## CoMo11 (Immm)
MACE-MPA-0 (machine-learned potential) results
shear modulus (Hill average): 97.42 GPa
Young's modulus (Hill average): 261.9 GPa
Poisson's ratio (Hill average): 0.344
longitudinal speed of sound in a polycrystal: 6.386 km/s
transverse speed of sound in a polycrystal: 3.114 km/s
elastic Debye temperature: 419.1 K

## Pd2LaBaAs2 (P-3m1)
PET-OMat-S (machine-learned potential) results
shear modulus (Hill average): 24.99 GPa
Young's modulus (Hill average): 67.00 GPa
elastic constant C11: 123.7 GPa
elastic constant C12: 78.88 GPa
elastic constant C13: 40.40 GPa
elastic constant C33: 88.13 GPa

## GaIn2Sb3 (C2/m)
PET-OMat-S (machine-learned potential) results
shear modulus (Hill average): 16.34 GPa
Young's modulus (Hill average): 42.21 GPa
Poisson's ratio (Hill average): 0.291
longitudinal speed of sound in a polycrystal: 2.902 km/s
transverse speed of sound in a polycrystal: 1.574 km/s
elastic Debye temperature: 172.4 K

## Al3Ga2InN6 (P3m1)
PET-OMat-S (machine-learned potential) results
shear modulus (Hill average): 103.1 GPa
Young's modulus (Hill average): 256.9 GPa
elastic constant C11: 315.0 GPa
elastic constant C12: 106.5 GPa
elastic constant C13: 80.23 GPa
elastic constant C33: 353.8 GPa

## BiZnSc (I4/mmm)
PET-MAD-S 1.6 (machine-learned potential) results
shear modulus (Hill average): 36.10 GPa
Young's modulus (Hill average): 90.02 GPa
elastic constant C11: 91.40 GPa
elastic constant C12: 24.01 GPa
elastic constant C13: 43.11 GPa
elastic constant C33: 158.4 GPa

## Cu8Si (I4/mmm)
PET-OMAD-S (machine-learned potential) results
shear modulus (Hill average): 49.15 GPa
Young's modulus (Hill average): 132.7 GPa
elastic constant C11: 244.3 GPa
elastic constant C12: 71.13 GPa
elastic constant C13: 128.3 GPa
elastic constant C33: 178.7 GPa

## Pb5SrSe6 (C2/m)
PET-OMat-S (machine-learned potential) results
shear modulus (Hill average): 23.88 GPa
Young's modulus (Hill average): 61.17 GPa
Poisson's ratio (Hill average): 0.281
longitudinal speed of sound in a polycrystal: 3.276 km/s
transverse speed of sound in a polycrystal: 1.808 km/s
elastic Debye temperature: 192.5 K

## AlIn2YN4 (C2/m)
PET-OMat-S (machine-learned potential) results
shear modulus (Hill average): 87.49 GPa
Young's modulus (Hill average): 222.1 GPa
Poisson's ratio (Hill average): 0.269
longitudinal speed of sound in a polycrystal: 6.417 km/s
transverse speed of sound in a polycrystal: 3.607 km/s
elastic Debye temperature: 516.3 K